Calculated properties

DFT-r2SCAN gives monoclinic Hf4Cu2AsP (Pm) an occupation n_5d per Hf atom of 3.2, a barycentre of the filled part of the Hf 5d band referenced to the Fermi energy of -2.30 eV, an occupation n_3d per Cu atom of 9.6, a barycentre of the filled part of the Cu 3d band referenced to the Fermi energy of -3.90 eV, an occupation n_4s per As atom of 1.5 and a barycentre of the filled part of the As 4s band referenced to the Fermi energy of -12.43 eV.
DFT-r2SCAN predicts that orthorhombic NaSi6 (Cmcm) has a plasma frequency of 4.02 eV, a √⟨v_F²⟩ of 6.77 ×10⁵ m/s, a ρλ of 23.1 ×10⁻¹⁶ Ω m², a minimum plasma frequency of 2.11 eV, a highest plasma frequency ω_p in any direction of 5.94 eV and a product of bulk resistivity and mean free path (ρ_0λ) along the optimal axis of 12.7 ×10⁻¹⁶ Ω m².
r2SCAN+rVV10 predicts that CsPuH2Br8 (P-1) has a nearest-neighbour H–Br distance of 1.44 angstrom, a nearest-neighbour Pu–Br distance of 2.66 angstrom and a nearest-neighbour Cs–Br distance of 3.79 angstrom.
r2SCAN shifted to the HSE06 gap with spin–orbit coupling gives cubic Zn3BeTe4 (P-43m) a long-wavelength refractive index of 2.69, an electronic contribution to the dielectric constant of 7.26, a refractive index at a wavelength of 589 nm of 2.93, an energy at which direct absorption first reaches 1 per micrometre of 2.62 eV, a theoretical onset energy in excess of the band gap E_g of 0.11 eV and an energy at which direct absorption first reaches 10 per micrometre of 3.39 eV.
r2SCAN+U+rVV10 predicts that triclinic NaVBr4 (P-1) has an opposite-spin valence band edge below the VBM of 0.40 eV and an energy separation between the spin-up and spin-down conduction band minima of 1.30 eV.
DFT-r2SCAN gives monoclinic SrAu3Al3 (P2_1/m) a reflectance at 450 nm of 52 %, a reflectance at 550 nm of 56 %, a reflectance at 633 nm of 66 % and a reflectance at 650 nm of 67 %.
DFT-r2SCAN predicts that K2Mg(CO3)2 (R-3m) has an energy separation between the two highest valence bands of 0.19 eV.
r2SCAN+rVV10 gives cubic La3Ag3Bi4 (I-43d) a nearest-neighbour Ag–Bi distance of 2.90 angstrom and a nearest-neighbour La–Ag distance of 3.17 angstrom.